Calculated properties

[PBE+D3] monoclinic AlGaO3 in C2/m, (100) surface plane, 17.7 Å thick: VBM depth below vacuum = 7.22 eV
[r2SCAN+D3(BJ)] ZrYCl2 in R3m, free-standing 2D crystal, 1 monolayer: calculated E_gap = 0.00 eV
[BLYP] PtNiCo4Fe6 in C2/m (remark: doubtful: it includes the strain energy of another functional's geometry): mixing enthalpy with respect to Cmmm Fe3Co2Ni and Cmmm Fe3Co2Pt = 5.524 meV per atom
[PBE+D3(BJ)] GaIn3Se4 in Pm, free-standing 2D crystal, 1 monolayer (remark: doubtful): directionally averaged hole effective mass (harmonic mean) = 7.051 m_e
[DFT (LDA)] CaF2 in Fm-3m (remark: doubtful: it includes the strain energy of another functional's geometry): E_f = -4.19 eV per atom; vs experiment: formation enthalpy = -290.3 kcal/mol, or -4.196 eV/atom
[HSE06@PBE] AlInN2 in Pmn21: calculated E_gap = 2.02 eV; vs experiment: Al0.5In0.5N (alloy, wurtzite, P63mc): optical gap = 2.56 eV (film, sputtered on sapphire, degenerate n-type 10^20-10^21 cm-3, Burstein-Moss shifted)
[DFT (LDA)] Ti4GeSi7 in C2, Ga substituting for Si (site 1 of 5), 4.76% Ga: density of electronic states g(E) within roughly 0.4 eV on either side of the Fermi level = 0.369 states/eV per atom
[DFT (PBE)] titanium monosilicide (TiSi), (010)-oriented film, around 9 angstroms thick, outermost silicon swapped out for carbon: workfunction = 2.85 eV
[DFT (r2SCAN)] Al3PAs2 in I-4m2, (100) surface plane, 5.9 Å thick: VBM depth below vacuum = 5.66 eV
[DFT (r2SCAN)] Ga2TeSe, free-standing 2D crystal (remark: doubtful): CBM depth below vacuum = 4.05 eV
[DFT (PBEsol)] Hg2CdSeTe2 in P3m1, neutral interstitial Hg, 24 atoms per supercell, pure elements as reference: formation enthalpy = 1.26 eV
[PBE+D3(BJ)] GaInS2 in R3m, free-standing 2D crystal, 1 monolayer (remark: doubtful): VBM depth below vacuum = 6.19 eV